First-principles data

r²SCAN+rVV10 gives a surface Mo atom (bonded to O and 10 Mo, and to C of the adsorbate; 1.0 Å below the adsorbate-free surface's top heavy atom) beside intact adsorbed CO on Mo(110) surface with a 1/2 ML (2×1) oxygen overlayer in threefold sites (coverage 0.89 per nm²) a bond length Mo-O of 2.10 Å, a shortest bond length Mo-Mo of 2.66 Å, a longest bond length Mo-Mo of 3.29 Å and a bond length Mo-C (to the adsorbate) of 2.01 Å.